Calculated properties

| Formula | System | Functional | Remark | Shortest adsorbate-surface H(ads)···Zn(surf) contact (non-bonded) [Å] | Largest-magnitude change in Co-C bond length on adsorption (signed) [Å] | Largest adsorption-induced change in C-C bond length [Å] |
|---|---|---|---|---|---|---|
| CoCp2 adsorbed on hydroxylated wurtzite ZnO(0001), with 5.6 bridging OH per nm² | molecular adsorption, coverage 0.92 nm⁻² | r2SCAN+rVV10 | the slab has an unscreened polarization field; at best metastable, as a reacted form is lower in r2SCAN+rVV10 | 2.77 | 0.049 | 0.025 |